## Sr$_2$FeTaO$_6$ (No. 14)
r2SCAN+U results
mean phonon frequency (Sr): 128 cm-1
mean phonon frequency (Fe): 254 cm-1
mean phonon frequency (Ta): 184 cm-1
mean phonon frequency (O): 403 cm-1

## CuScSnS$_4$ (No. 74)
r2SCAN meta-GGA results
mean phonon frequency (Cu): 113 cm-1
mean phonon frequency (Sc): 204 cm-1
mean phonon frequency (Sn): 130 cm-1
mean phonon frequency (S): 249 cm-1

## Sr5B4TeO14 (P4/mnc)
r2SCAN meta-GGA results
mean phonon frequency (Sr): 129 cm-1
mean phonon frequency (B): 892 cm-1
mean phonon frequency (Te): 249 cm-1
mean phonon frequency (O): 468 cm-1

## LaMoO$_4$ (No. 15)
r2SCAN+U results
mean phonon frequency (La): 135 cm-1
mean phonon frequency (Mo): 247 cm-1
mean phonon frequency (O): 406 cm-1

## X2-lutetium monosilicate (No. 15)
r2SCAN meta-GGA results
mean phonon frequency (Lu): 136 cm-1
mean phonon frequency (Si): 600 cm-1
mean phonon frequency (O): 475 cm-1

## La$_3$Gd$_5$O$_{12}$ (No. 24)
r2SCAN meta-GGA results
mean phonon frequency (La): 143 cm-1
mean phonon frequency (Gd): 140 cm-1
mean phonon frequency (O): 361 cm-1

## C$_4$H$_4$O$_4$ (No. 7)
r2SCAN+rVV10 results
mean phonon frequency (C): 896 cm-1
mean phonon frequency (H): 1656 cm-1
mean phonon frequency (O): 510 cm-1

## Ag$_3$Zn$_4$F$_{12}$ (No. 204)
r2SCAN meta-GGA results
mean phonon frequency: 212 cm-1
Debye temperature of the mean phonon frequency: 407 K
widest phonon gap: 0 cm-1
zero point energy: 39.5 meV/atom
isochoric specific heat at 298 K: 0.524 J/(g K)

## Na$_3$NpO$_4$(OH)$_2$·2H$_2$O (No. 14)
r2SCAN meta-GGA results
mean phonon frequency (Na): 171 cm-1
mean phonon frequency (Np): 163 cm-1
mean phonon frequency (O): 377 cm-1
mean phonon frequency (H): 1678 cm-1

## V$_2$O$_2$F$_3$ (No. 2)
r2SCAN+U results
mean phonon frequency (V): 313 cm-1
mean phonon frequency (O): 448 cm-1
mean phonon frequency (F): 308 cm-1

## KTl₂UI₆ (R3)
r2SCAN+U results
mean phonon frequency (K): 96 cm-1
mean phonon frequency (Tl): 37 cm-1
mean phonon frequency (U): 76 cm-1
mean phonon frequency (I): 59 cm-1

## Co$_{21}$Ga$_2$B$_6$ (No. 225)
r2SCAN meta-GGA results
mean phonon frequency (Co): 212 cm-1
mean phonon frequency (Ga): 155 cm-1
mean phonon frequency (B): 497 cm-1